Simulation summary

| Crystal | System | Functional | Remark | Result |
|---|---|---|---|---|
| protolytic elimination of CH3CHCH2 from Rh(CH2CHCH2)(CO)2 + N2H4 to form Rh(NH2NH)(CO)2 in the gas phase | - | transition-state theory with Eckart tunneling on r²SCAN-D4//ωB97X-D3(BJ) | the same calculation in ωB97M-V missed its lab check on rates | log10 of the high-pressure-limit rate constant (cm³ molecule⁻¹ s⁻¹) at 100 °C -19.8; log10 of the high-pressure-limit rate constant (cm³ molecule⁻¹ s⁻¹) at 200 °C -18.7; log10 of the high-pressure-limit rate constant (cm³ molecule⁻¹ s⁻¹) at 300 °C -18.0; log10 of the high-pressure-limit rate constant (cm³ molecule⁻¹ s⁻¹) at 400 °C -17.4 |
| gas-phase oxidative addition Pt(acac)2 + SiH4 → PtH(SiH3)(acac)2 | acac: acetylacetonate | transition-state theory with Eckart tunneling on PW6B95-D3(BJ)//ωB97X-D3(BJ) | the same calculation in ωB97M-V missed its lab check on rates; may be far slower at low pressure | log10 of the high-pressure-limit rate constant (cm³ molecule⁻¹ s⁻¹) at 100 °C -27.9; log10 of the high-pressure-limit rate constant (cm³ molecule⁻¹ s⁻¹) at 200 °C -24.5; log10 of the high-pressure-limit rate constant (cm³ molecule⁻¹ s⁻¹) at 300 °C -22.3; log10 of the high-pressure-limit rate constant (cm³ molecule⁻¹ s⁻¹) at 400 °C -20.8 |
| TiBr3 + HBr abstraction channel of the gas-phase H + TiBr4 reaction | - | transition-state theory with Eckart tunneling on PBE0-D3(BJ)//ωB97X-D3(BJ) | not checked against measurements | log10 of the high-pressure-limit rate constant (cm³ molecule⁻¹ s⁻¹) at 100 °C -10.9; log10 of the high-pressure-limit rate constant (cm³ molecule⁻¹ s⁻¹) at 200 °C -10.6; log10 of the high-pressure-limit rate constant (cm³ molecule⁻¹ s⁻¹) at 300 °C -10.4; log10 of the high-pressure-limit rate constant (cm³ molecule⁻¹ s⁻¹) at 400 °C -10.2 |
| gas-phase abstraction Ru(EtCp)(dmpd) + OH → Ru(CH3C(CH2)CHC(CH2)CH2)(EtCp) + H2O | dmpd: 2,4-dimethylpentadienyl | transition-state theory with Eckart tunneling on r²SCAN-D4//ωB97X-D3(BJ) | not checked against measurements; part of the path wasn't followed, so the barrier may be higher; overstated, as the saddle lies below the reactants | log10 of the high-pressure-limit rate constant (cm³ molecule⁻¹ s⁻¹) at 100 °C -9.3; log10 of the high-pressure-limit rate constant (cm³ molecule⁻¹ s⁻¹) at 200 °C -9.7; log10 of the high-pressure-limit rate constant (cm³ molecule⁻¹ s⁻¹) at 300 °C -10.2; log10 of the high-pressure-limit rate constant (cm³ molecule⁻¹ s⁻¹) at 400 °C -10.6 |
| gas-phase reaction C6H5NH2 + cyclo[OSiH2OSiH2] → C6H5NHSiH2OSiH2OH | second reactant: a molecular model of a siloxane ring of two Si; surface modeled: silica | transition-state theory with Eckart tunneling on ωB97M-V//ωB97X-D3(BJ) | not checked against measurements | log10 of the high-pressure-limit rate constant (cm³ molecule⁻¹ s⁻¹) at 100 °C -21.1; log10 of the high-pressure-limit rate constant (cm³ molecule⁻¹ s⁻¹) at 200 °C -19.9; log10 of the high-pressure-limit rate constant (cm³ molecule⁻¹ s⁻¹) at 300 °C -19.1; log10 of the high-pressure-limit rate constant (cm³ molecule⁻¹ s⁻¹) at 400 °C -18.5 |
| formation of RuH(CH2CHCHCH2)Cl(CO)2 from Ru(CH2CHCHCH2)(CO)2 and HCl by gas-phase oxidative addition | - | transition-state theory with Eckart tunneling on ωB97M-V//ωB97X-D3(BJ) | this method missed its lab check on rates; part of the path wasn't followed, so the barrier may be higher; overstated, as the saddle lies below the reactants; may be far slower at low pressure | log10 of the high-pressure-limit rate constant (cm³ molecule⁻¹ s⁻¹) at 100 °C -10.8; log10 of the high-pressure-limit rate constant (cm³ molecule⁻¹ s⁻¹) at 200 °C -11.4; log10 of the high-pressure-limit rate constant (cm³ molecule⁻¹ s⁻¹) at 300 °C -11.7; log10 of the high-pressure-limit rate constant (cm³ molecule⁻¹ s⁻¹) at 400 °C -11.9 |
| gas-phase silylation Pt(CH3)3Cp + SiH4 → Pt(SiH3)(CH3)3 + CpH | - | transition-state theory with Eckart tunneling on ωB97M-V//ωB97X-D3(BJ) | not checked against measurements | log10 of the high-pressure-limit rate constant (cm³ molecule⁻¹ s⁻¹) at 100 °C -34.4; log10 of the high-pressure-limit rate constant (cm³ molecule⁻¹ s⁻¹) at 200 °C -30.2; log10 of the high-pressure-limit rate constant (cm³ molecule⁻¹ s⁻¹) at 300 °C -27.4; log10 of the high-pressure-limit rate constant (cm³ molecule⁻¹ s⁻¹) at 400 °C -25.4 |
| gas-phase reaction Al(CH3)3 + Si(NH2)(OSiH3)3 → Al(CH3)2(NH2) + Si(CH3)(OSiH3)3 | second reactant: a molecular model of an amino group on oxide; surface modeled: silicon oxynitride | transition-state theory with Eckart tunneling on r²SCAN-D4//ωB97X-D3(BJ) | not checked against measurements | log10 of the high-pressure-limit rate constant (cm³ molecule⁻¹ s⁻¹) at 100 °C -21.0; log10 of the high-pressure-limit rate constant (cm³ molecule⁻¹ s⁻¹) at 200 °C -20.2; log10 of the high-pressure-limit rate constant (cm³ molecule⁻¹ s⁻¹) at 300 °C -19.7; log10 of the high-pressure-limit rate constant (cm³ molecule⁻¹ s⁻¹) at 400 °C -19.3 |
| protolytic elimination of HF from MoOF4 + CH3OH to form MoO(CH3O)F3 in the gas phase | - | transition-state theory with Eckart tunneling on PW6B95-D3(BJ)//ωB97X-D3(BJ) | the same calculation in ωB97M-V missed its lab check on rates | log10 of the high-pressure-limit rate constant (cm³ molecule⁻¹ s⁻¹) at 100 °C -15.7; log10 of the high-pressure-limit rate constant (cm³ molecule⁻¹ s⁻¹) at 200 °C -15.4; log10 of the high-pressure-limit rate constant (cm³ molecule⁻¹ s⁻¹) at 300 °C -15.1; log10 of the high-pressure-limit rate constant (cm³ molecule⁻¹ s⁻¹) at 400 °C -14.9 |
| oxidative addition step Ir(acac)(CO) (g) + CH3CH2I (g) → Ir(C2H5)(acac)I(CO) (g) | acac: acetylacetonate | transition-state theory with Eckart tunneling on PW6B95-D3(BJ)//ωB97X-D3(BJ) | the same calculation in ωB97M-V missed its lab check on rates; overstated, as the saddle lies below the reactants; may be far slower at low pressure; backside and radical paths weren't searched | log10 of the high-pressure-limit rate constant (cm³ molecule⁻¹ s⁻¹) at 100 °C -9.7; log10 of the high-pressure-limit rate constant (cm³ molecule⁻¹ s⁻¹) at 200 °C -9.8; log10 of the high-pressure-limit rate constant (cm³ molecule⁻¹ s⁻¹) at 300 °C -10.5; log10 of the high-pressure-limit rate constant (cm³ molecule⁻¹ s⁻¹) at 400 °C -11.1 |
| abstraction Ta(CH3)3Cl2(g) + SiH3(g) → Ta(CH3)3Cl(g) + SiH3Cl(g) | - | transition-state theory with Eckart tunneling on ωB97M-V//ωB97X-D3(BJ) | not checked against measurements; part of the path wasn't followed, so the barrier may be higher; overstated, as the saddle lies below the reactants; strong spin-orbit coupling is left out | log10 of the high-pressure-limit rate constant (cm³ molecule⁻¹ s⁻¹) at 100 °C -10.0; log10 of the high-pressure-limit rate constant (cm³ molecule⁻¹ s⁻¹) at 200 °C -10.6; log10 of the high-pressure-limit rate constant (cm³ molecule⁻¹ s⁻¹) at 300 °C -11.0; log10 of the high-pressure-limit rate constant (cm³ molecule⁻¹ s⁻¹) at 400 °C -11.2 |
| the gas-phase protolysis Si(CH3)3(N(CH3)2) + HI → SiI(CH3)2(N(CH3)2) + CH4 | - | transition-state theory with Eckart tunneling on PBE0-D3(BJ)//ωB97X-D3(BJ) | the same calculation in ωB97M-V missed its lab check on rates | log10 of the high-pressure-limit rate constant (cm³ molecule⁻¹ s⁻¹) at 100 °C -27.0; log10 of the high-pressure-limit rate constant (cm³ molecule⁻¹ s⁻¹) at 200 °C -24.3; log10 of the high-pressure-limit rate constant (cm³ molecule⁻¹ s⁻¹) at 300 °C -22.5; log10 of the high-pressure-limit rate constant (cm³ molecule⁻¹ s⁻¹) at 400 °C -21.2 |
| gas-phase abstraction MoH2Cp2 + O → MoHCp2 + OH | - | transition-state theory with Eckart tunneling on PW6B95-D3(BJ)//ωB97X-D3(BJ) | not checked against measurements; in ωB97M-V at 300 °C it's limited by collisions, so only an upper bound; overstated, as the saddle lies below the reactants; the pair may be trapped as a complex | log10 of the high-pressure-limit rate constant (cm³ molecule⁻¹ s⁻¹) at 100 °C -9.2; log10 of the high-pressure-limit rate constant (cm³ molecule⁻¹ s⁻¹) at 200 °C -9.2; log10 of the high-pressure-limit rate constant (cm³ molecule⁻¹ s⁻¹) at 300 °C -9.2; log10 of the high-pressure-limit rate constant (cm³ molecule⁻¹ s⁻¹) at 400 °C -9.1 |
| gas-phase reaction WF6 + C6H5OH → W(OC6H5)F5 + HF | second reactant: a molecular model of a phenolic hydroxyl; surface modeled: an oxidised carbon mask, or a resist | transition-state theory with Eckart tunneling on r²SCAN-D4//ωB97X-D3(BJ) | not checked against measurements | log10 of the high-pressure-limit rate constant (cm³ molecule⁻¹ s⁻¹) at 100 °C -23.7; log10 of the high-pressure-limit rate constant (cm³ molecule⁻¹ s⁻¹) at 200 °C -21.9; log10 of the high-pressure-limit rate constant (cm³ molecule⁻¹ s⁻¹) at 300 °C -20.7; log10 of the high-pressure-limit rate constant (cm³ molecule⁻¹ s⁻¹) at 400 °C -19.9 |
| the gas-phase oxidative addition Rh(acac)(cod) + SiH4 → RhH(SiH3)(acac)(cod) | acac: acetylacetonate, cod: 1,5-cyclooctadiene | transition-state theory with Eckart tunneling on r²SCAN-D4//ωB97X-D3(BJ) | the same calculation in ωB97M-V missed its lab check on rates; may be far slower at low pressure | log10 of the high-pressure-limit rate constant (cm³ molecule⁻¹ s⁻¹) at 100 °C -17.3; log10 of the high-pressure-limit rate constant (cm³ molecule⁻¹ s⁻¹) at 200 °C -16.5; log10 of the high-pressure-limit rate constant (cm³ molecule⁻¹ s⁻¹) at 300 °C -16.0; log10 of the high-pressure-limit rate constant (cm³ molecule⁻¹ s⁻¹) at 400 °C -15.6 |
| gas-phase silyl group transfer between Al(CH3)2Cl and SiHCl3 producing Al(SiCl3)(CH3)Cl and CH4 | - | transition-state theory with Eckart tunneling on ωB97M-V//ωB97X-D3(BJ) | not checked against measurements | log10 of the high-pressure-limit rate constant (cm³ molecule⁻¹ s⁻¹) at 100 °C -34.4; log10 of the high-pressure-limit rate constant (cm³ molecule⁻¹ s⁻¹) at 200 °C -30.4; log10 of the high-pressure-limit rate constant (cm³ molecule⁻¹ s⁻¹) at 300 °C -27.7; log10 of the high-pressure-limit rate constant (cm³ molecule⁻¹ s⁻¹) at 400 °C -25.7 |
| addition channel of the gas-phase MoO2F2 + SiH4 reaction leading to MoO(SiH3)(OH)F2 | - | transition-state theory with Eckart tunneling on PW6B95-D3(BJ)//ωB97X-D3(BJ) | not checked against measurements; may be far slower at low pressure | log10 of the high-pressure-limit rate constant (cm³ molecule⁻¹ s⁻¹) at 100 °C -35.1; log10 of the high-pressure-limit rate constant (cm³ molecule⁻¹ s⁻¹) at 200 °C -30.5; log10 of the high-pressure-limit rate constant (cm³ molecule⁻¹ s⁻¹) at 300 °C -27.4; log10 of the high-pressure-limit rate constant (cm³ molecule⁻¹ s⁻¹) at 400 °C -25.2 |
| formation of PtH2(CH3)2(CO)2 from Pt(CH3)2(CO)2 and H2 by gas-phase oxidative addition | - | transition-state theory with Eckart tunneling on CCSD(T)//ωB97X-D3(BJ) | the same calculation in ωB97M-V missed its lab check on rates; may be far slower at low pressure; its basis overbinds saddles with such heavy atoms, so the barrier is probably too low | log10 of the high-pressure-limit rate constant (cm³ molecule⁻¹ s⁻¹) at 100 °C -27.7; log10 of the high-pressure-limit rate constant (cm³ molecule⁻¹ s⁻¹) at 200 °C -24.5; log10 of the high-pressure-limit rate constant (cm³ molecule⁻¹ s⁻¹) at 300 °C -22.3; log10 of the high-pressure-limit rate constant (cm³ molecule⁻¹ s⁻¹) at 400 °C -20.8 |
| gas-phase ligand exchange Cu(iPr-amd) + SiH2Cl2 → CuCl + SiH2ClN(C(CH3)(NCH(CH3)2))(CH(CH3)2) | iPr-amd: N,N'-diisopropylacetamidinate | transition-state theory with Eckart tunneling on PW6B95-D3(BJ)//ωB97X-D3(BJ) | not checked against measurements; a lower saddle may exist; overstated, as the saddle lies below the reactants; the pair may be trapped as a complex | log10 of the high-pressure-limit rate constant (cm³ molecule⁻¹ s⁻¹) at 100 °C -10.4; log10 of the high-pressure-limit rate constant (cm³ molecule⁻¹ s⁻¹) at 200 °C -11.6; log10 of the high-pressure-limit rate constant (cm³ molecule⁻¹ s⁻¹) at 300 °C -12.4; log10 of the high-pressure-limit rate constant (cm³ molecule⁻¹ s⁻¹) at 400 °C -12.9 |
| gas-phase reaction MoOCl4 + Si(OH)(CH3)(OSiH3)2 → Mo(OSi(CH3)(OSiH3)2)(OH)Cl4 | second reactant: a molecular model of a silanol beside a methyl; surface modeled: a low-k organosilicate | transition-state theory with Eckart tunneling on ωB97M-V//ωB97X-D3(BJ) (ωB97X-V for some structures) | not checked against measurements | log10 of the high-pressure-limit rate constant (cm³ molecule⁻¹ s⁻¹) at 100 °C -30.1; log10 of the high-pressure-limit rate constant (cm³ molecule⁻¹ s⁻¹) at 200 °C -27.4; log10 of the high-pressure-limit rate constant (cm³ molecule⁻¹ s⁻¹) at 300 °C -25.5; log10 of the high-pressure-limit rate constant (cm³ molecule⁻¹ s⁻¹) at 400 °C -24.2 |
| the gas-phase protolysis BF3 + HCl → BClF2 + HF | - | transition-state theory with Eckart tunneling on PW6B95-D3(BJ)//ωB97X-D3(BJ) | the same calculation in ωB97M-V missed its lab check on rates | log10 of the high-pressure-limit rate constant (cm³ molecule⁻¹ s⁻¹) at 100 °C -28.7; log10 of the high-pressure-limit rate constant (cm³ molecule⁻¹ s⁻¹) at 200 °C -25.3; log10 of the high-pressure-limit rate constant (cm³ molecule⁻¹ s⁻¹) at 300 °C -23.1; log10 of the high-pressure-limit rate constant (cm³ molecule⁻¹ s⁻¹) at 400 °C -21.5 |
| protolytic elimination of CH4 from Al(CH3)3 + CH3OH to form Al(CH3O)(CH3)2 in the gas phase | - | transition-state theory with Eckart tunneling on CCSD(T)//ωB97X-D3(BJ) | the same calculation in ωB97M-V missed its lab check on rates; overstated, as the saddle lies below the reactants | log10 of the high-pressure-limit rate constant (cm³ molecule⁻¹ s⁻¹) at 100 °C -12.0; log10 of the high-pressure-limit rate constant (cm³ molecule⁻¹ s⁻¹) at 200 °C -12.4; log10 of the high-pressure-limit rate constant (cm³ molecule⁻¹ s⁻¹) at 300 °C -12.6; log10 of the high-pressure-limit rate constant (cm³ molecule⁻¹ s⁻¹) at 400 °C -12.7 |
| the gas-phase silylation SiH3N(CH3)2 + SiHCl3 → CH3N(CH3)SiH2SiCl3 + H2 | - | transition-state theory with Eckart tunneling on PW6B95-D3(BJ)//ωB97X-D3(BJ) | not checked against measurements | log10 of the high-pressure-limit rate constant (cm³ molecule⁻¹ s⁻¹) at 100 °C -43.2; log10 of the high-pressure-limit rate constant (cm³ molecule⁻¹ s⁻¹) at 200 °C -37.4; log10 of the high-pressure-limit rate constant (cm³ molecule⁻¹ s⁻¹) at 300 °C -33.6; log10 of the high-pressure-limit rate constant (cm³ molecule⁻¹ s⁻¹) at 400 °C -30.9 |
| gas-phase reaction CoCp(CO) + Si(OH)2(OSiH3)2 → CoH(OSi(OH)(OSiH3)2)Cp(CO) | second reactant: a molecular model of a geminal silanol; surface modeled: silica | transition-state theory with Eckart tunneling on PBE0-D3(BJ)//ωB97X-D3(BJ) | not checked against measurements; needs a change of spin, so may be far slower | log10 k_HPL (singlet pathway, T = 100 °C, k in cm³/molecule/s) -29.6; log10 k_HPL (singlet pathway, T = 200 °C, k in cm³/molecule/s) -27.1; log10 k_HPL (singlet pathway, T = 300 °C, k in cm³/molecule/s) -25.4; log10 k_HPL (singlet pathway, T = 400 °C, k in cm³/molecule/s) -24.2 |